DFT results

* thermal ALD cycle Ru(chd)(CO)3 / purge / N2O / purge for Ru on Ru(0001), doses: 10 Pa for 2 s then 100 Pa for 10 s, with 5 s purges, chd: 1,3-cyclohexadiene: a mean-field microkinetic model on r2SCAN+rVV10//rev-vdW-DF2 (worse than guessing on published processes) (remark: this model missed its lab check; the model has no sink for the precursor's carbon, so any that stays limits growth; unlimited, CVD-like growth from an endless supply of gas) net Ru growth per cycle (100 °C) 0.47 atoms/nm²